Calculated properties

compound  symmetry  system  theory  remark  result
silanol-terminated SiO₂ (α-cristobalite, (101) face) with 4.9 single ≡Si–OH sites per nm²  -  N atom (in a molecule with no bond to the surface; bonded to 3 H; accepting an H bond from O, donating an H bond to O) of intact adsorbed NH3, coverage 0.61 per nm²  r²SCAN ΔSCF on r²SCAN+rVV10 geometries  not checked against measurements  N 1s CLS relative to N coordinated to 3 H in an isolated NH₃ molecule 0.32 eV; N 1s binding-energy shift excluding final-state relaxation, relative to N coordinated to 3 H in gaseous NH₃ 1.41 eV; final-state relaxation contribution to the N 1s chemical shift from nitrogen bonded to 3 hydrogen atoms in the free NH₃ molecule -1.09 eV
gaseous In(OMe)  -  name: methoxoindium  binary-encounter-Bethe (BEB) theory on Hartree-Fock orbitals with an ωB97M-V threshold  not checked against measurements  total ionisation cross section σ_ion for 10 eV electrons 0.256 Å²; total ionisation cross section σ_ion for 12 eV electrons 0.836 Å²; total ionisation cross section σ_ion for 15 eV electrons 1.84 Å²; total ionisation cross section σ_ion for 20 eV electrons 3.59 Å²; total ionisation cross section σ_ion for 30 eV electrons 5.97 Å²; total ionisation cross section σ_ion for 50 eV electrons 8.18 Å²
one Ag atom filling a single Mo vacancy 4.1 Å beneath the Si-terminated (110) facet of Mo₃Si  -  -  rev-vdW-DF2  -  height h of Ag above the top atoms of the bare surface -4.08 angstrom; Ag offset from the lattice site 0.08 angstrom; shortest Ag–Mo distance 2.57 angstrom; shortest Ag–Si distance 2.71 angstrom; Bader effective charge of Ag -0.38 e; maximum relaxation distance of any host atom 0.16 angstrom
the gas-phase reaction Ru(cymene) + Si(NH2)4 → RuH(NHSi(NH2)3)(cymene)  -  second reactant: a molecular model of an amino group; surface modeled: silicon nitride; cymene: p-cymene  ωB97X-V  -  Hirshfeld atomic charge on ruthenium in reactant 1 0.19 e
bare TiN(100)  -  etch step *NH + HF(g) → F (on 1 Ti) + *NH-H (HF splitting its H-F bond; once the site has reacted with 1 HF), 1.16 nm² cell  r²SCAN+rVV10  -  QTAIM charge of the reacting Ti atom in the transition state 1.90 e; QTAIM charge of the reacting N atom in the transition state -1.70 e; QTAIM charge of the reacting F atom in the transition state -0.75 e; QTAIM charge of the reacting H atom in the transition state 0.60 e
helium–scandium neutral-atom pair in isolation  -  lowest electronic state found, relative to the separate atoms  scalar-relativistic LDA  not checked against measurements  pair interaction energy at an interatomic distance of 0.25 Å 697.4 eV; pair interaction energy at an interatomic distance of 0.3 Å 477.3 eV; pair interaction energy at an interatomic distance of 0.35 Å 334.1 eV; pair interaction energy at an interatomic distance of 0.4 Å 238.7 eV; pair interaction energy at an interatomic distance of 0.45 Å 174.3 eV; pair interaction energy at an interatomic distance of 0.5 Å 130.1 eV
monoclinic (P21/c) ZrO2 with La on 3.12% of the cation sites and F on 1.56% of the anion sites  -  stress-free, one quasi-random Zr31LaO63F cell  PBEsol  not checked against measurements  mean high-frequency relative permittivity 5.25
Ta  Im-3m  self-supporting film (orientation (110), thickness 0.47 nm), 2 atomic layers  r2SCAN  -  optimized spacing between layers 1 and 2, counted from the top surface 2.132 angstrom
a shorted capacitor of wurtzite AlN (0001) between TiN(110) electrodes  -  8 cation planes thick, rock-salt TiN strained to fit the film, abrupt single-domain model  spin-polarized r²SCAN+rVV10 on geometries relaxed without spin  the same calculation in r2SCAN+rVV10 missed its lab check; the electrode is strained by up to 6.0%; includes any change in the interface's bonding  ferroelectric modulation of the electron barrier height (polarisation away from minus towards the electrode) 1.55 eV
RhGe  Pnma  r2SCAN structure, axes b < a < c  r²SCAN + spin-orbit coupling  -  ballistic conductance per unit area across the (111) plane 0.652 ×10¹⁵ S/m²
splitting of chemisorbed (CH₃)₃CN into adsorbed CH₃C(CH₂)(CH₃)N and a hydrogen adatom on Si-terminated TaSi₂(10-12)  -  -  RPBE//rev-vdW-DF2  the surface itself rearranges  transition-state energy relative to the adsorbed reactant 1.85 eV
non-crystalline InGaZnO₄ formed by cooling at 270 kelvin per picosecond  -  Ga atom (bonded to 4 O and 1 H; to 4 O without the defect; 1.71 Å from the defect) at an O vacancy holding two H (charge +2; as one H on metal and a hydroxyl; the missing O was bonded to 1 In, 1 Ga and 2 Zn; nearest metals Ga at 1.8 Å, Zn at 2.1 Å, In at 2.3 Å, Zn at 2.5 Å and Zn at 3.3 Å)  LAK on r²SCAN geometries  such values missed their lab check; a learned potential made the glass  ⁷¹Ga quadrupole coupling constant (C_Q) 15.3 MHz
Ta adatom on bcc W(100), one per surface cell  -  161 Å² surface cell  LAK + Boltzmann transport  the same calculation in r2SCAN missed its lab check; the bare face reconstructs in this cell  drift-momentum loss fraction 1 − p on electron scattering (specular = 0) 0.651; Δρ·d per surface, thick-film limit 14.92 μΩ cm nm; diffuse electron scattering cross section per defect 46.5 Å²; Δ(ρt) relative to the clean surface, per defect per nm² 10.66 μΩ cm nm
hexagonal GaN  -  interstitial F atom, charge 0, spin 1/2, about Cs symmetry, nucleus: Ga with 1 F at 1.87 Å and 3 N at 1.90 to 1.92 Å, 3.03 Å from the atom with the most spin  PBEsol on HSE06 geometries  this charge is never the stable one  CQ(⁶⁹Ga) 68.8 MHz; net spin within the atom's Voronoi cell 0.001 electrons
magnesium–strontium neutral-atom pair in isolation  -  lowest electronic state found, spin-unrestricted  scalar-relativistic r²SCAN  spin-contaminated, so the true ground state's may differ  number of unpaired electrons (nα − nβ) at r = 0.7 Å 0.00; number of unpaired electrons (nα − nβ) at r = 0.8 Å 0.00; number of unpaired electrons (nα − nβ) at r = 0.9 Å 0.00; number of unpaired electrons (nα − nβ) at r = 1 Å 0.00
boron–scandium neutral-atom pair in isolation  -  lowest electronic state found, spin-unrestricted  scalar-relativistic CCSD(T)  unlike r2SCAN's  number of unpaired electrons (nα − nβ) at r = 0.15 Å 0.00; number of unpaired electrons (nα − nβ) at r = 0.2 Å 0.00
baddeleyite-type HfO₂  -  Mn substituting for Hf, in its lowest form at each charge  DD-r²SCAN  the supercell may bias an open shell's anisotropy; not checked against measurements  lowest principal value of the defect elastic dipole, q = -2, Fermi energy at the valence-band maximum (expansion positive) 2.5 eV; middle eigenvalue of the elastic dipole tensor, charge state -2, EF at the valence band maximum (positive for lattice expansion) 3.5 eV; largest elastic dipole eigenvalue at charge -2, Fermi energy at the valence-band maximum (positive if the lattice expands) 12.0 eV
gas-phase reaction [ZnCl(NEt2)]2 → 2 ZnCl(NEt2)  -  -  r²SCAN-D4//PBE0-D3(BJ)  not checked against measurements  Δ_dissH(298 K) 162.1 kJ mol⁻¹
InCp adsorbed on hydroxylated wurtzite ZnO(0001), with 5.6 bridging OH per nm²  -  coverage 0.92 per nm², intact  HSE06-D3//r²SCAN+rVV10  not checked against measurements; partly dissociated, with a bond stretched by over 18%; the slab has an unscreened polarization field; a bond of the surface opens  adsorption energy, defined as E(adsorbate/surface) − E(surface) − E(free adsorbate) -1.51 eV
polar orthorhombic (Pca21) Hf0.5Zr0.5O2 with Sc on 12.5% of the cation sites and Ta on 12.5% of the cation sites  -  stress-free, one quasi-random Hf12Zr12Sc4Ta4O64 cell, single domain, axis 1 the long one and 3 along the polarization as counted from fluorite  r²SCAN+rVV10  not checked against measurements  d33 -2.2 pm/V; d31 -3.8 pm/V; d32 -2.3 pm/V; d15 -3.6 pm/V; d24 7.2 pm/V; effective piezoelectric coefficient d33,f of a clamped film along c -3.96 pm/V
the gas-phase ion-pair formation e⁻ + SiH(NiPr2) → SiH⁻ + NiPr2⁺ (rearranged) + e⁻  -  -  PBE0-D3(BJ)//ωB97X-D3(BJ)  not checked against measurements  thermodynamic threshold (T = 0 K) 7.71 eV
aqueous cleavage of the Si-O bond of Si(OH)2-O in the ring Si(OH)2O(SiH2O)3 (a cluster model of SiO2) by acid hydrolysis with H3O⁺  -  3 further explicit waters, etchant at 1 mol/L, associative path  r²SCAN-D4/SMD//B3LYP-D4  this method missed its lab check; probably too high, as the hydronium must stay beside the bond  overall free-energy barrier ΔG‡ (25 °C, largest climb from the reactants or any earlier minimum) 87.8 kJ mol⁻¹; log10 of the Eyring rate constant per bond (s⁻¹) at 25 °C and 1 M etchant -2.6
the aqueous cleavage of the Si-Si bond of SiF3-SiH3 (a cluster model of silicon) by HF  -  3 further explicit waters, etchant at 1 mol/L, associative path  ωB97M-V/C-PCM//B3LYP-D4  this method missed its lab check; the change with temperature is unreliable; a lower path may exist  log10 of the Eyring rate constant per bond (s⁻¹) at 80 °C and 1 M etchant -5.3
one Pd atom on free-standing monolayer h-BN with a single B vacancy  -  -  r²SCAN+rVV10  this method missed its lab check  binding energy at the most stable site, relative to the free atom (positive = bound) 5.91 eV; transition-state energy for penetration relative to the free atom -4.34 eV; formation energy at the most stable site, referenced to bulk Pd -1.47 eV; transition-state energy of through-layer migration, bulk palladium as reference 0.10 eV; relative energy of the deepest site (zero: adatom on pristine sheet) -4.61 eV; saddle-point energy for permeation through the sheet, relative to an adatom on the pristine sheet -3.05 eV
free-standing (011) slab of polar orthorhombic (Pca21) Hf₀.₅Zr₀.₅O₂ with 8 cation layers  -  polar axis c, Hf and Zr in alternate planes, with 1 × (3 O replaced by 2 N) on each face per 37 Å² cell  r²SCAN+rVV10  not checked against measurements; includes the effect of the field from its faces' net charge  surface excess energy per unit area, averaged over the top and bottom surfaces and referenced to the crystal and free NH₃ and H₂O at 0 K 3.846 J m⁻²; energy above the monoclinic bulk (space group P21/c), with NH₃ and H₂O referenced to the free molecules at 0 K 1163.2 meV per cation
F-doped (10-12)[1-210] symmetric tilt GB in hcp Ru  -  one solute atom per 0.69 nm²  RPBE  only its sign in r2SCAN was checked against measurements  free-surface minus interface segregation energy per solute atom (Rice-Wang, negative = embrittling), with the most stable site on either fracture surface -4.43 eV
Ru-for-Al substitution at the coincidence-type interphase boundary between (110)-oriented RuAl and (0001)-oriented Ti  -  one antisite atom per 1.26 nm², matched at 10:18 surface cells, rotated by 5.3°, Ti strained by -2.2% and -4.2%  r2SCAN  this method missed its lab check; an idealized interface, with no sites tried inside the Ti; a lower structure may exist; a lower, rearranged form isn't counted; the conductor would break within itself first  change in work of separation per antisite atom after Rice and Wang, antisite on the Ti fracture surface, negative if embrittling 1.44 eV; change in the work of separation per area (antisite atom on the Ti fracture surface) 0.18 J/m²
RhCl(CO)₂···CH₄ precursor complex on the gas-phase oxidative-addition pathway to RhH(CH₃)Cl(CO)₂  -  singlet  ωB97X-D3(BJ)  -  ΔS(298 K, 1 bar) relative to separated reactants -133.8 J/(mol K); Rh···H separation in the additional bonding contact between the reactants 2.09 angstrom; Rh-H Mayer bond order (extra bond between the reactants) 0.13; q_Hirshfeld (first reactant fragment) -0.10 e
NiTe  R-3m  r2SCAN structure  r²SCAN + spin-orbit coupling + Boltzmann transport with a constant mean free path  the same calculation in r2SCAN missed its lab check; without dispersion, so weakly bound layers or chains may lie too far apart  apparent charge-carrier density from the modulus of the mean Hall constant at 295 K 3.34 ×10²² cm⁻³; 295 K Hall mobility per nm of MFP 1.59 cm²/Vs
Al₈Mo₃  C2/m  randomly located molybdenum vacancy defects (V_Mo), 6.1 per 100 lattice sites, or 22% of the Mo sites  PBEsol  -  Fermi-level DOS per atom 0.25 states/(eV atom)
amorphous In-Ga oxide (In:Ga = 1:5)  -  metal with a share of the trapped electrons at an O vacancy (charge 0)  LAK on r²SCAN geometries  such values missed their lab check; a learned potential made the glass; some sites include a lasting rearrangement of the glass  average absolute value of e²qQ/h (C_Q) for ⁷¹Ga at 12 such sites occupied by gallium 23.4 MHz; ⁷¹Ga nuclear quadrupole coupling constant C_Q (smallest absolute value, 12 sites with Ga in that position) 9.6 MHz; maximum absolute ⁷¹Ga quadrupolar coupling constant C_Q among 12 sites where that atom is Ga 35.6 MHz; 1σ width of the distribution of ⁷¹Ga quadrupolar coupling magnitudes C_Q over 12 sites where that atom is gallium 8.2 MHz; size of the quadrupole coupling C_Q of ⁷¹Ga (mean over the 8 sites where it's bonded to 3 O) 24.3 MHz; size of the quadrupole coupling C_Q of ⁷¹Ga (mean over the 4 sites where it's bonded to 4 O) 21.7 MHz
L11 PtCu  R-3m  -  RPBE + Boltzmann transport with electron-phonon scattering  the same calculation in r2SCAN missed its lab check on Hall coefficients for a constant mean free path; so anisotropic that a polycrystal's value can lie far from the mean  initial slope dρ_H/dB of the ordinary Hall resistivity for B ∥ a at 295 K (negative if electron-like) 0.239 ×10⁻¹⁰ m³/C; initial slope dρ_H/dB of the ordinary Hall resistivity at 295 K for B ∥ c (negative if electron-like) 1.87 ×10⁻¹⁰ m³/C; ordinary Hall effect (OHE) coefficient averaged over orientations at 295 K (weak field, negative for electrons) 0.782 ×10⁻¹⁰ m³/C; lattice-scattering-limited Hall mobility at 295 K based on averages over directions 21 cm²/Vs